Simulation summary

We ran LAK on r2SCAN geometries on a Ga atom (bonded to 5 O; 3.37 Å from the defect) at an O vacancy (charge 0; the missing O was bonded to 3 Ga; nearest metals Ga at 1.5 Å, Ga at 1.5 Å, Ga at 3.4 Å, Ga at 3.7 Å and Ga at 3.7 Å) in amorphous In-Ga mixed oxide with a molar In-to-Ga ratio of 1:5 (remark: such values missed their lab check; a learned potential made the glass; includes a lasting rearrangement of the glass) and found that its quadrupole coupling C_Q of ⁷¹Ga is 16.6 MHz.